Simulation summary

Formula & Case & Theory & Remark & Log10 of the equilibrium fractional coverage by the intact molecule, ignoring reactions (250 °C) \\
\hline
bare ruthenium(0001) & H2O adsorbed on a full inhibitor layer of hexanethiol (bound by HexSH → C6H13S* + ½ H2; 5.7 per nm²), surface cell area 1.57 nm², p = 10 Pa & transition-state theory on optB88-vdW//r2SCAN+rVV10 & r2SCAN+rVV10 missed its lab check on layers' densities and losses & -9.0 \\